DFT results

Hf2SSe3 (P-1) was studied in r2SCAN+rVV10, where its volume equals 25.2 Å³ per atom.
IrAg7 (Fm-3m) (+1.5% biaxial strain in the (001) plane) was studied in hybrid DFT (HSE06), where its volume equals 17.1 Å³ per atom.
Within TM, copper mercury aluminum selenide (CuHg2AlSe4) (I-42m) is found to have a volume of 24.9 Å³ per atom.
strontium magnesium sulfide (SrMgS2) (P4/mmm) was studied in PET-OMAD-S (machine-learned potential), where its volume equals 22.6 Å³ per atom.
Within MACE-MPA-0 (machine-learned potential), Cs3PS3 (R3m) (-1.5% uniaxial strain along [1-100]) is found to have a volume of 35.7 Å³ per atom.
Within MACE-MPA-0 (machine-learned potential), barium bismuth oxide (Ba3Bi2O8) (R-3m) is found to have a volume of 19.5 Å³ per atom.
BeAg2SnTe3Se (P1) was studied in hybrid DFT (HSE06), where its volume equals 28.8 Å³ per atom.
Within HSEsol+SOC, the Sr-In-Bi compound SrIn4Bi2 (C2/m) is found to have a volume of 28.5 Å³ per atom.